Calculated properties

We ran hybrid DFT (HSE06) on a nearest-neighbor Zr<sub>La</sub>–N<sub>O</sub> pair in hexagonal lanthanum sesquioxide (space group P-3m1) (charge +3, spin 1/2, on the O site with 4 La at a mean 2.39 Å, about C1 symmetry, nucleus: O with 1 N at 1.36 Å and 5 La at 2.61 to 2.94 Å, 1.36 Å from the atom with the most spin) and found that its l = 1 component of the spin population in the atom's PAW sphere is 0.178 electrons. We ran HSE06 ΔSCF on an N atom (bonded to 1 Si at 1.89 Å and 3 Ga at 1.95 to 1.98 Å; bonded to the added Si; 1.6 Å into the GaN from the interface at the Ga face (0001) of GaN) at a Ga dangling bond (backed by three N) with Si in place of the Ga (charge 0; 0.7 Å into the GaN from the interface at the Ga face (0001) of GaN) in a stack of GaN(0001) with an overlayer of Al<sub>2</sub>SiO<sub>5</sub> (remark: atoms' shifts narrowly missed their lab check; one small model of the interface) and found that its N 1s core-level shift relative to the same atom in the defect-free structure is 0.20 eV. We ran DFT (PBEsol) on N solutes at the coherent Σ3 (112) twin, tilt axis [1-10], in bcc W (segregant areal density 1.36 nm^-2) (remark: the same calculation in r2SCAN missed its lab check) and found that its E<sub>seg</sub> at the most stable site (reference: most stable site in bulk W, negative = bound) is -1.82 eV. When the ligand transfer F* + Si(CH3)3(NMe2) → NMe2* + SiF(CH3)3, which hands NMe2 to a top Sc atom (originally bonded to 5 F) on ScF3(100) at its fivefold site (1.62 nm² cell) is calculated with rev-vdW-DF2//r²SCAN+rVV10 (remark: not checked against measurements; the product has a lower form), the ΔE (separated reactants → separated products) is 0.77 eV and the product desorption energy is 1.05 eV. We ran harmonic transition-state theory on rev-vdW-DF2 on the loss of one H atom from adsorbed CH<sub>3</sub>OH to the Mo(110) surface, leaving CH<sub>3</sub>O* and H*, at a (CH<sub>3</sub>)<sub>3</sub>CN precoverage of 2.9 per nm² (A = 1.75 nm²) (remark: this method missed its lab check on clean surfaces' barriers; any barrier to entering the layer is left out) and found that its log10(s<sub>r</sub>) at 300 °C, with s<sub>r</sub> the reactive sticking coefficient without blocking by the layer is -0.7. We ran HSE06//r²SCAN+rVV10 on the reaction O(surface) + F2(g) → 2 F(surface) + 1/2 O2(g) on rearranged form of bare monoclinic ZrO2(001), after replacing 5.6 O per nm² by 2 F each (1.07 nm² cell) (remark: not checked against measurements) and found that its mean differential reaction energy over the range from zero to this coverage is -5.34 eV. When a neutral S atom on Si's site in bare Si(001)-2×1 in a supercell containing four dimers (surface supercell of 1.18 nm²) is calculated with RPBE//r²SCAN+rVV10 (remark: r2SCAN+rVV10 missed its lab check; includes a rearrangement of the surface), the ΔE(9→4) between dimer rows, negative when favorable is -0.30 eV and the segregation energy from the ninth to the fourth atomic layer (under a dimer row), negative if favourable is -1.65 eV. When an In atom (bonded to 5 O; 3.65 Å from the defect) at two interstitial H from a split H2 (charge 0; as one H on metal and a hydroxyl; the metals nearest to either H are Zn at 1.6 Å, Ga at 2.4 Å, Zn at 2.5 Å, Ga at 2.6 Å and Zn at 2.7 Å) in low-density a-InGaZnO<sub>4</sub> model with ρ = 5.53 g·cm⁻³ is calculated with LAK on r²SCAN geometries (remark: such values missed their lab check, which had only other elements; a learned potential made the glass), the QCC C_Q for In-115 is 119 MHz. When an In atom (bonded to 5 O; 2.60 Å from the defect) at an O vacancy holding two H (charge +2; as one H on metal and a hydroxyl; the missing O was bonded to 4 In; nearest metals In at 2.0 Å, In at 2.3 Å, In at 2.4 Å, In at 2.9 Å and In at 4.0 Å) in amorphous In2O3 is calculated with LAK on r²SCAN geometries (remark: such values missed their lab check, which had only other elements; a learned potential made the glass), the QCC C_Q for In-115 is -157 MHz. We ran DFT (r2SCAN) on Co_W at the coincidence interface of tetragonal WSi<sub>2</sub>(110) with 3C-SiC(111) terminated by Si (substitution at the most open W site, coverage one solute per 0.71 nm², 4 and 9 surface cells matched, relative rotation 0.2°, SiC strained -1.7% and -2.5%) (remark: not checked against measurements; an idealized interface, with no sites tried inside the SiC) and found that its energy change on moving the solute from a substitutional site in bulk WSi<sub>2</sub> to the segregation site is -1.38 eV. When gaseous CuO (name: copper monoxide) is calculated with binary-encounter-Bethe (BEB) theory on G0W0 levels//ωB97X-D3(BJ) (remark: not checked against measurements), the maximum total electron ionization cross section σ<sub>max</sub> is 5.74 Å² and the E(σ<sub>max</sub>) for electron-impact ionization is 118 eV. When nitrogen on the oxygen site near the interface of a-Al<sub>2</sub>O<sub>3</sub> on a-InGa<sub>3</sub>Zn<sub>2</sub>O<sub>8</sub> (1.8 Å from interface 1 in a-Al<sub>2</sub>O<sub>3</sub>, coordinated by 2 Al and 1 Ga) is calculated with DFT (r2SCAN) (remark: one site in one model; the glass itself may hold the carrier; the same calculation in HSE06 missed its lab check), the E<sub>t</sub> − E<sub>v</sub> (+1/0), a-InGa<sub>3</sub>Zn<sub>2</sub>O<sub>8</sub> is 0.86 eV. When an ordered monolayer of C6H6O (R-OH → RO* + H*, R = phenyl, H* on a surface anion) on unfunctionalized RuO<sub>2</sub>(110) (packing density 5.1 molecules/nm², 2 per supercell) is calculated with r²SCAN+rVV10 on rev-vdW-DF2 geometries (remark: not checked against measurements; r2SCAN+rVV10's magnetism here may be an artefact; without spin, though the layer may be magnetic), the energy of reaction per attached molecule starting from the unfunctionalised substrate and the gas (negative if downhill) is -1.93 eV. When a nearest-neighbor C<sub>N</sub>–B<sub>Si</sub> pair in sinoite (disilicon dinitride oxide) (minimum-energy configuration at every charge state) is calculated with hybrid DFT (HSE06) (remark: the supercell may bias an open shell's anisotropy; not checked against measurements), the thermodynamic transition level ε(0/-1) relative to the valence band maximum at a hydrostatic volumetric strain of -1.5% is 1.616 eV, the thermodynamic transition level ε(0/-1) relative to the valence band maximum at a hydrostatic volumetric strain of +1.5% is 1.403 eV, the (0/-1) charge transition level above the VBM at -2% biaxial strain in the (001) plane is 1.925 eV, the (0/-1) charge transition level above the VBM at +2% biaxial strain in the (001) plane is 1.217 eV, the defect level E(0/-1) − E<sub>v</sub>, uniaxially stressed along [100] to -1% strain is 1.644 eV and the defect level E(0/-1) − E<sub>v</sub>, uniaxially stressed along [100] to +1% strain is 1.376 eV. We ran PBE0-D3(BJ)/SMD//B3LYP-D4 on Zr–O bond cleavage in Zr(OH)<sub>3</sub>-OZr(OH)<sub>3</sub> (ZrO<sub>2</sub> cluster model) by acetic acid in aqueous solution (3 additional explicit water molecules, 1 M etchant, pathway in which the metal first binds the incoming group) (remark: this method missed its lab check; the change with temperature is unreliable; the metal has fewer neighbors than in many solids, so may react far more easily than its film; the metal may hold too few waters; ωB97M-V's barriers on metals are below measured ones; forms with a further bridge, which can be much lower, were left out) and found that its log10 of the pseudo-first-order Eyring rate constant per bond in s⁻¹ at 80 °C and 1 mol/L etchant is 6.3. When the Al(CH<sub>3</sub>)<sub>2</sub>Cl/CoAl(110) adsorption system (Al/Co-terminated, 6.6 CO/nm² preadsorbed) (A = 0.91 nm²) is calculated with RPBE//rev-vdW-DF2 (remark: the same calculation in rev-vdW-DF2 missed its lab check on clean surfaces; an adsorbed state may be short-lived; it may split as it lands; it binds differently on the clean surface), the ΔE<sub>ads</sub> relative to the clean surface (positive = weaker adsorption) is 0.74 eV. We ran DFT (r2SCAN) on an O atom (bonded to 2 In and 1 Zn; 3.30 Å from the defect) at interstitial H (charge -1; as H on metal; nearest metals In at 1.8 Å, In at 1.9 Å, In at 3.1 Å, In at 3.3 Å and Ga at 3.4 Å) in amorphous In-Ga-Zn oxide (In:Ga:Zn = 3:1:1) (remark: such values missed their lab check; a learned potential made the glass; usually not the lowest form at this charge) and found that its C_Q(¹⁷O) is 3.34 MHz and its asymmetry η<sub>Q</sub> of the quadrupole coupling tensor is 0.24. We ran r²SCAN on r²SCAN+rVV10 geometries on a surface F atom (bonded to Si, and to Hf of the adsorbate; level with the adsorbate-free surface's top heavy atom) beside intact adsorbed HfCl4 on β-Si<sub>3</sub>N<sub>4</sub>(0001) slab with 6.0 F and 6.0 NH per nm² on its surface (adsorbed at an areal density of 0.67/nm²) and found that its ground-state partial charge on F from Bader analysis is -0.88 e and its Bader charge on core-ionised F, counting the hole's positive charge is -0.08 e. When a nearest-neighbor Sn<sub>Si</sub>–Hf<sub>Si</sub> pair in quartz (silicon(IV) oxide) (space group P3<sub>2</sub>21) (charge -1, spin 1/2, about C1 symmetry, nucleus: O with 1 Si at 1.59 Å and 1 Sn at 2.06 Å, 2.06 Å from the atom with the most spin) is calculated with r²SCAN on HSE06 geometries (remark: a lower, rearranged state exists), the ¹⁷O quadrupole coupling constant is 3.90 MHz and the atomic spin population (Voronoi partitioning) is 0.173 electrons. When the gas-phase dissociative electron attachment e⁻ + MgCp(NHtBu) → MgCp⁻ + NHtBu is calculated with B2GP-PLYP-D3(BJ)//ωB97X-D3(BJ) (remark: not checked against measurements), the thermochemical threshold E<sub>th</sub>(0 K) is 2.38 eV. We ran hybrid DFT (HSE06) on interstitial Si near the interface of SiO2 on Si(001) (model 3) (2.3 Å into the amorphous SiO2 from interface 1, bonded to 2 O + 2 Si at charge +2, bonded to 3 Si at charge -2) (remark: one site in one model; the defect moves or rebonds away from this site; its depth differs with its charge) and found that its net spin polarization N↑ − N↓ in charge state +1 is 1 μ_B, its minimum bond length at the Si atom (Si–O bond), charge state +1 is 1.821 Å, its atomic charge of Si in the intrinsic atomic orbital basis, charge state +1 is 0.41 e and its Hirshfeld spin population of the most spin-polarized atom, Si, charge state +1 is 0.43 μ_B. We ran HSE06 band edges on the r²SCAN+rVV10 line-up on an MFM capacitor at V = 0 (film: Pca21 Hf<sub>0.5</sub>Zr<sub>0.5</sub>O<sub>2</sub> (001), both electrodes: TiN (111) with Ti termination) (8 cation planes thick, ordered alloy, rock-salt TiN strained to fit the film, abrupt single-domain model, polarization counted from cubic fluorite, with Sc in place of all the outermost cations and 1/2 O removed for each outermost cation at its top interface, polarized toward the top interface) (remark: this method missed its lab check; electrons in the film probably pin an interface's barrier; the film became distorted at an interface) and found that its electron SBH at the interface on the tail side of the polarization vector is 1.26 eV, its electron barrier height for polarization directed toward the interface is 0.78 eV, its hole barrier height for polarization directed away from the interface is 4.49 eV and its Schottky barrier for holes Φ<sub>Bp</sub> (P toward the contact) is 4.97 eV. We ran hybrid DFT (HSE06) on an O vacancy near the interface of orthorhombic Hf<sub>0.5</sub>Zr<sub>0.5</sub>O<sub>2</sub>(100) on amorphous Al<sub>2</sub>O<sub>3</sub> (3.9 Å into the amorphous Al2O3 from interface 2, at a site bonded to 3 Al, Fermi level at the VBM of orthorhombic Hf0.5Zr0.5O2, against O2 molecules) (remark: one site in one model; not converged with the cell's size; not checked against measurements) and found that its formation energy (q = 0) is 6.40 eV. We ran DFT (r2SCAN) on a nearest-neighbor V<sub>O</sub>–Ti<sub>Hf</sub> pair in baddeleyite-type hafnium(IV) oxide (on O bonded to 4 Hf at 2.20 Å on average, magnetization 1 μB per cell at charge -1 and 2 μB per cell at charge -2) (remark: such barriers missed their lab check, and real ones can be far lower) and found that its classical e⁻ capture barrier (CCD curve crossing, q<sub>initial</sub> = -1) is 0.06 eV. When Ir on Zr's site in ZrSi2 (space group Cmcm) (rich limits set by the pure elements or spontaneous vacancies, ignoring other compounds) is calculated with RPBE on r²SCAN geometries (remark: not checked against measurements), the Ir impurity formation energy in the Zr-rich limit, referenced to bulk Ir is 2.10 eV and the Ir impurity formation energy in the Si-rich limit, referenced to bulk Ir is 0.44 eV. We ran HISS on a Cu<sub>Mg</sub> center in rock-salt magnesium monoxide (total spin moment of 2 μB in the +1 charge state and 1 μB in the 0 charge state) (remark: such barriers missed their lab check, and real ones can be far lower) and found that its height of the crossing point above the initial-state minimum in the configuration coordinate diagram, hole capture at q = 0 is 0.04 eV and its Marcus activation energy for hole capture by the defect in charge state 0 is 0.02 eV. We ran HISS on an Al<sub>Hf</sub> center in hafnium zirconate (space group Pc) (total spin moment of 2 μB in the +1 charge state and 1 μB in the 0 charge state) (remark: the same atoms are lower as another defect) and found that its mass-weighted atomic displacement between the relaxed +1 and 0 charge states is 3.39 amu^½ Å and its largest atomic displacement between the +1 and 0 charge states is 0.17 Å. When a neutral P atom on C's site in H-covered 4H-SiC(11-20) (1.07 nm² cell) is calculated with r²SCAN+rVV10 (remark: its k-points omit Γ, so the gap may be too wide), the top of the occupied states of the slab with P in the surface atomic layer, relative to vacuum is -3.81 eV, the lowest unoccupied level of the slab with P in the top atomic layer, relative to vacuum is -2.65 eV, the slab HOMO vs. E<sub>vac</sub> with phosphorus in the second atomic layer is -3.53 eV and the LUMO of the slab with P in the second atomic layer vs. vacuum is -2.41 eV. We ran a mean-field microkinetic model on rev-vdW-DF2 (worse than guessing on published processes) on thermal ALD of Cu on Cu(111) from Cu(hfac)(vtms), then HI, then H2 (doses: 10 Pa for 2 s then 100 Pa for 10 s then 100 Pa for 10 s, with 5 s purges, hfac: hexafluoroacetylacetonate, vtms: vinyltrimethylsilane, SiC5H12) (remark: this model missed its lab check; a ligand's loss in the gas isn't simulated, so a lack of growth or a window may be false; the model has no sink for the precursor's carbon, so any that stays limits growth; by-products leave only because the model's crowding weakens their binding; self-limited growth) and found that its net GPC (Cu, 400 °C) is 2.4 atoms/nm². We ran PBEsol ΔSCF on r²SCAN+rVV10 geometries on an O atom (in a molecule with no bond to the surface; bonded to C; accepting 2 H bonds from O) of intact adsorbed EtCOOH on hydroxyl-terminated α-Al<sub>2</sub>O<sub>3</sub>(0001) at a bridging OH coverage of 15.3 nm⁻² (adsorbed at an areal density of 0.73/nm²) (remark: not checked against measurements) and found that its O 1s chemical shift referenced to O bonded to C in gas-phase EtCOOH is -1.51 eV. We ran BEEF-vdW + harmonic transition-state theory on rescaled rev-vdW-DF2 geometries and vibrations on subsurface P migration toward the Si-terminated (112) surface of tetragonal-phase MoSi<sub>2</sub> (phosphorus at 1.2 atoms/nm², resurfacing from the most favorable site at most 2.15 Å deep to the most favorable surface site) (remark: not checked against measurements; a host atom moved far off its site; metastable, as a structure with a displaced host atom lies over 1 eV lower; the saddle leads to a state with a displaced host atom) and found that its lg(k/s⁻¹) at 200 °C is 12.4, its lg(k/s⁻¹) at 300 °C is 12.5 and its lg(k/s⁻¹) at 400 °C is 12.6. We ran rev-vdW-DF2 on AlH(CH<sub>3</sub>)/Ni<sub>2</sub>Al<sub>3</sub>(10-11) (Al-terminated) (remark: this method missed its lab check) and found that its formation energy with respect to solid Al and gas-phase CH<sub>4</sub> is -0.33 eV.